First-principles data

1. AlCaH6K (P312, #149): DFT (r2SCAN) electron density of states mass 0.60 m_e, effective density of conduction states at 300 K 1.2e+19 per cm³, distance to the next conduction band 1.82 eV, hole mass 2.6 m_e, hole density of states mass 3.4 m_e, effective density of valence states at 300 K 1.6e+20 per cm³
2. BiMg3Rh (Pm, #6): DFT (r2SCAN) electrons per atom (filled shells, Rh 4d) 8.9, band centre from the Fermi level (filled shells, Rh 4d) -2.14 eV, electrons per atom (filled shells, Bi 6s) 1.9, band centre from the Fermi level (filled shells, Bi 6s) -11.31 eV, electrons per atom (filled shells, Bi 6p) 4.2, band centre from the Fermi level (filled shells, Bi 6p) -3.11 eV
3. IrMn5 (C2/m, #12): DFT (r2SCAN) nearest neighbours (Mn–Mn) 2.64 Å, nearest neighbours (Mn–Ir) 2.66 Å
4. C3Hf2P3Ta4 (C2/c, #15): DFT (r2SCAN) nearest neighbours (Ta–C) 2.23 Å, nearest neighbours (Hf–C) 2.28 Å, nearest neighbours (Ta–P) 2.58 Å